Simulation summary

- AlCd2CuS4 (space group I-4, No. 82): r2SCAN with the gap of HSE06, with independent particles highest principal refractive index at 1310 nm 2.36
- Cu2CdSiTeS3 (space group Pmn21): r2SCAN with the gap of HSE06, with independent particles highest principal refractive index at 1310 nm 2.80